crystal	space group	system	theory	result
monoclinic Mn₃Cm₂Sb₃O₁₄	C2/m	121Sb Mössbauer spectrum	DFT-r2SCAN	mean IS (vs. InSb) 8.19 mm/s
monoclinic Cl₄Fr₂O₂Pu	C2/m	-	r²SCAN+rVV10	saturation magnetization 0.088 T
Zn3Ga2(SeO3)6	P21/c	-	DFT-r2SCAN	electron effective mass m_e* at 7° from c 3.5 m₀; effective electron mass in the b direction 8.7 m₀; electron mass in a direction 7° away from the perpendicular to the b–c plane 10 m₀
trigonal MoS₄Se₂W₂	P3m1	-	r²SCAN+rVV10	sulfur 3p occupation number per atom 4.3; band center ε_3p − E_VBM of occupied S states -4.22 eV
orthorhombic Pt₂Y₆Zn	Immm	-	DFT-r2SCAN	width of the hyperbolic region 0.00 eV; avg. Im ε_inter for λ from 800 to 2500 nm 39
orthorhombic AmCm₃V₄O₁₆	C222	-	r²SCAN shifted to the HSE06 gap	RI at 589 nm (along a) 2.16; refractive index at 589 nm for light polarized along b 2.02; index of refraction along c at a wavelength of 589 nm 2.01
trigonal Ba₃Fe₂O₉Zr	P3̄m1	-	r²SCAN+U	g(E_F) 0.082 per eV per atom
tetragonal Br₄FeTl	I4₁/amd	-	r²SCAN+U+rVV10	band center ε_4p − E_VBM of occupied Br states -1.40 eV
rhombohedral Be₂Cl₈CsU	R3̄	-	r²SCAN+U shifted to the HSE06 gap	long-wavelength refractive index 1.72; clamped-ion dielectric permittivity ε(∞) 2.95; refractive index at 589 nm 1.75; long-wavelength birefringence 0.007; birefringence at 589 nm 0.009; Abbe number V_d 29
orthorhombic CuMg₁₄Ni	Amm2	-	DFT-r2SCAN	nearest-neighbour Mg–Ni distance 2.70 Å; nearest-neighbour Mg–Cu distance 2.73 Å; shortest Mg–Mg distance 2.93 Å
rhombohedral AgPF₆ (silver hexafluorophosphate)	R3̄	-	DFT-r2SCAN	m_e* (∥ ab) 0.66 m₀; electron effective mass m_e* along the c direction 0.63 m₀
Hf3Ni4Sb2As2	I-42m	-	DFT-r2SCAN	calculated min. direct gap 1.04 eV; calculated E_g (with SOC) 0.52 eV
NbCoB3	Cmcm	-	DFT-r2SCAN	avg. Im ε_inter for λ from 800 to 2500 nm 38
Sn3TeS2	Immm	-	r²SCAN+rVV10	tin 5s occupation number per atom 1.9; tin 5s band centre (filled states only, Fermi level at zero) -6.45 eV; tin 5p occupation number per atom 1.8; tellurium 5s occupation number per atom 1.7; tellurium 5s band centre (filled states only, Fermi level at zero) -11.94 eV; tellurium 5p occupation number per atom 4.3
orthorhombic AmS₃V	Pnma	-	DFT-r2SCAN	Am spin moment magnitude (with SOC) 5.88 Bohr magnetons; V spin moment magnitude (with SOC) 1.59 Bohr magnetons; total spin magnetic moment with spin-orbit coupling 7.85 μB per formula unit
monoclinic O₈P₂RaU	C2/c	-	DFT-HSE06	calculated min. direct gap 3.36 eV